DFT results

HSE06 gives a Zr(Si) center in c-elemental silicon a shortest Zr–Si bond length, q = +1 of 2.57 Å, a zirconium displacement from the lattice site in the +1 charge state of 0.89 Å, a shortest Zr–Si bond length, q = 0 of 2.52 Å and a zirconium displacement from the lattice site in the 0 charge state of 0.94 Å.